| Formula | Space group | Case | Functional | Remark | Sensitivity of the defect formation energy to biaxial tensile strain in the (001) plane, charge state -2, electron chemical potential at the VBM [meV/%] | dE_f/dε for uniaxial stress ∥ [100] (ε > 0 in tension, q = -2, E_F = E_VBM, min. over orientations) [meV/%] | Maximum strain derivative of the defect formation energy over orientations, uniaxial tension along [100], charge state -2, Fermi level at the VBM [meV/%] |
|---|---|---|---|---|---|---|---|
| HfSiO4 | I41/amd | Co on Hf's site, in its lowest form at each charge | DFT (r2SCAN) | the supercell may bias an open shell's anisotropy; not checked against measurements | 5 | -6 | 11 |